First-principles data

Zr2RuPdSb2 in I-42d, #122
functional: DFT-r2SCAN
mean onsite force constant of the zirconium atoms: 174 N/m
mean onsite force constant of the ruthenium atoms: 203 N/m
mean onsite force constant of the palladium atoms: 150 N/m
mean onsite force constant of the antimony atoms: 169 N/m